Simulation summary

Compound, Case, Functional, Remark, Result
sinoite (disilicon dinitride oxide), "H_i–V_Si pair, charge -2, spin 1/2, about C1 symmetry, nucleus: N with 2 Si at 1.62 to 1.63 Å, 3.09 Å from the atom with the most spin", HSE06, -, PAW-sphere p spin population of the atom 0.028 electrons
"butanal adsorbed on Ru(0001), with a full layer of H in fcc hollows", "intact molecule, surface coverage 0.99 nm^-2", r²SCAN+rVV10, "at best metastable, as a reacted form is lower in r2SCAN+rVV10", "substrate deformation energy E_def,sub 0.00 eV; molecular deformation energy on adsorption 0.00 eV; adsorbate-surface interaction energy relative to the deformed fragments -0.49 eV; Ec^nl contribution to E_ads -0.36 eV"